DFT results

Compound, Space group, Theory, Result
tetragonal CaHf2Pd3, "P4/mmm, tetragonal", r²SCAN, modulus of elasticity in shear 35.3 GPa; modulus of elasticity 95.0 GPa; Poisson ratio 0.34; crystallographic density D_x 10 g/cm3; bulk modulus B 102 GPa; universal anisotropy index A^U 0.50
Sc2CBr2, P-3m1, r2SCAN+rVV10, hole effective mass in the ab plane 0.78 m₀; effective hole mass along the crystallographic c axis 12 m₀
orthorhombic K5Tl3O, "Cmcm, orthorhombic", r2SCAN shifted to the HSE06 gap, refractive index n (λ → ∞) 3.87; optical permittivity ε_opt 15.0; real refractive index (589 nm) 2.67; birefringence Δn at long wavelengths 1.005; birefringence (λ = 589 nm) 1.300; direct absorption edge (α = 1 μm⁻¹) 0.71 eV
hexagonal Y3Ir2PdSn3, "P-62m, hexagonal", r²SCAN, modulus of elasticity in shear 50.8 GPa; modulus of elasticity 133 GPa; Poisson ratio 0.31; crystallographic density D_x 9.69 g/cm3; bulk modulus B 117 GPa; universal anisotropy index A^U 1.4
tetragonal BaPtIn6, "P4/mmm, tetragonal", r²SCAN, C11 95.9 GPa; C12 33.9 GPa; C13 41.5 GPa; C33 92.9 GPa; C44 25.1 GPa; C66 27.4 GPa
CaMgGa6, Pmm2, r²SCAN, interband ε_2 at 3 eV 19; interband ε_2 at 5 eV 3.8
Na2Pa2HfSe6, C2/m, r2SCAN+rVV10, unsigned quadrupole coupling constant (QCC) of Hf 427 MHz; maximum hafnium nuclear quadrupole resonance (NQR) frequency 86.0 MHz
L12 Pt3Sn, Pm-3m, r²SCAN, "ħω_p (intraband, unscreened) 2.35 eV; solar energy absorption of an opaque layer 43 %; visible light transmittance of a 10 nm film 10 %; average interband dielectric loss factor ε″ over the 800–2500 nm band 19"
Li2LaPuSe4, P2/m, HSE06, calculated E_g (direct) 2.11 eV
Th3AuC, Cmcm, r²SCAN, volume 24.7 Å3/atom
monoclinic PbMgCd2F8, "P2/m, monoclinic", r²SCAN, lead 6s occupation number per atom 1.9; centre of gravity of the occupied Pb 6s states with respect to the top of the valence band -4.43 eV; lead 6p occupation number per atom 0.6; centre of gravity of the occupied Pb 6p states with respect to the top of the valence band -3.52 eV; cadmium 4d occupation number per atom 10; centre of gravity of the occupied Cd 4d states with respect to the top of the valence band -5.95 eV
tetragonal Cs2CaYbBi2, "P-4m2, tetragonal", r2SCAN+rVV10, volume 44.0 Å3/atom
monoclinic AgVCl5, "C2/c, monoclinic", r2SCAN+U+rVV10, E above hull 97 meV atom⁻¹; crystallographic density D_x 2.75 g/cm3
tetragonal Sc5Cu4Au, "P4/mmm, tetragonal", r²SCAN, interband ε_2 at 3 eV 7.9; interband ε_2 at 5 eV 8.5
monoclinic Ti3NbMn, "C2/m, monoclinic", r²SCAN, average Bader volume of Ti 12.3 Å³; average Bader volume of Nb 23.1 Å³; average Bader volume of Mn 18.7 Å³
monoclinic Y6GeSb3Se2, "C2/m, monoclinic", r2SCAN+rVV10, interband ε_2 at 3 eV 10; interband ε_2 at 5 eV 9.3
triclinic C4H6LiN3O6, "P-1, triclinic", r2SCAN+rVV10, energy spacing of the two uppermost valence bands 0.00 eV
rhombohedral MnCr2TiO6, "R3, rhombohedral", r2SCAN+U, oxygen 2p occupation number per atom 5.0; centre of gravity of the occupied O 2p states with respect to the top of the valence band -4.01 eV
cubic Ca12Zn6Sn, "Im-3, cubic", r²SCAN, volume 29.9 Å3/atom
orthorhombic Y4PdAu3, "Pmm2, orthorhombic", r²SCAN, resistivity–mean free path product along the worst axis 28.6 ×10⁻¹⁶ Ω m²
rhombohedral Ba2Sr2Ca15, "R-3m, rhombohedral", r²SCAN, ΔH_f 0.07 eV per atom
monoclinic La3Ir4Zn7, "C2/m, monoclinic", r²SCAN, "abs. cross section per particle volume (small sphere in water, 400–700 nm) 15 μm²/μm³; abs. cross section per particle volume (small sphere in water, 700–1350 nm) 4.6 μm²/μm³"
tetragonal Sr2ScPd7P3, "I-4m2, tetragonal", r²SCAN, L* 77; CIE a* 0.00; CIELAB b* 11; CIELAB chroma 11
hexagonal Hf4Al3, "P6/mmm, hexagonal", r²SCAN, volume 19.1 Å3/atom